bare anatase-phase TiO2 (101) substrate, surface Ti atom (bonded to 5 O, and to I of the adsorbate; 0.8 Å below the adsorbate-free surface's top heavy atom; one of 2 alike) beside intact adsorbed SiH2I2, coverage 0.86 per nm² by r²SCAN ΔSCF on r²SCAN+rVV10 geometries (remark: its lab check passed, but had no case like this; its calibration, in a metal, may not carry over; at best metastable, as a reacted form is lower; less sure for a transition metal in a compound) => Ti 2p3/2 core ionization energy (relative to the vacuum level of the surface with no adsorbate, calibrated using one experimental peak) 463.25 eV
bare TiN(100), surface Ti atom (bonded to 5 N, and to C of the adsorbate; 0.1 Å above the adsorbate-free surface's top heavy atom; one of 2 alike) beside the adsorbed product of the step ZnEt* → Zn* + Et* (earlier: ZnEt2 dissociates at its bond to Et), coverage 0.86 per nm² by r²SCAN ΔSCF on r²SCAN+rVV10 geometries (remark: its lab check passed, but had no case like this; its calibration, in a metal, may not carry over; the product may have lower forms) => binding energy of the Ti 2p3/2 photoemission line (zero at the Fermi level, calibrated using one measured line) 455.13 eV